DFT results

HCOO(ads) on Ru(10-11) / RPBE//rev-vdW-DF2 (remark: the same calculation in rev-vdW-DF2 missed its lab check) / reaction energy to form it from the gases H2O, CH4 and H2 1.34 eV
AlH(ads) on Pt(111) / optB88-vdW//rev-vdW-DF2 (remark: the same calculation in rev-vdW-DF2 missed its lab check) / energy of formation from Al(s) and H2(g) -2.17 eV
amorphous InGaZnO4 containing an O_i defect, at a site where it rests at charge 0 as a peroxide ion, with O bonded to Ga at 1.86 Å, Ga at 2.25 Å, and O bonded to Zn at 1.92 Å, Fermi level at the conduction band minimum, against ½O2 / HISS (remark: a learned potential made the glass; not checked against measurements, and a related check on crystals missed; a single hole may be bound too weakly; one site in one model; includes a lasting rearrangement of the glass) / defect formation energy E^f[X^q] for q = -1 -0.65 eV
NH2N adsorbed on Ir(111) / r²SCAN+rVV10//rev-vdW-DF2 (remark: the same calculation in rev-vdW-DF2 missed its lab check) / formation energy with NH3(g) and H2(g) as reference states 1.16 eV
CH3CH(CH3)O(ads) on Mo(110) / optB88-vdW//rev-vdW-DF2 (remark: the same calculation in rev-vdW-DF2 missed its lab check) / reaction energy to form it from the gases CH4, H2O and H2 0.10 eV
Ni(CH3CH(CH3)NCHCHNC(CH3)CH3) moiety bound to the (111) face of elemental nickel / r²SCAN+rVV10//rev-vdW-DF2 (remark: the same calculation in rev-vdW-DF2 missed its lab check) / energy of formation from Ni(s), CH4(g), NH3(g) and H2(g) 7.63 eV
oxygen vacancy near the a-Al2O3/β-Ga2O3(-201) interface, 1.9 Å into the amorphous Al2O3 from interface 2, at a site bonded to 3 Al, Fermi level at the VBM of β-Ga2O3, against O2 molecules / DFT-HSE06 (remark: one site in one model; not checked against measurements) / E^f (q = +1) 2.73 eV / E^f (q = 0) 6.71 eV
atomic N adsorbed on Si-terminated C54-TiSi2(111) / r²SCAN+rVV10//rev-vdW-DF2 (remark: the same calculation in rev-vdW-DF2 missed its lab check) / formation energy with NH3(g) and H2(g) as reference states -0.26 eV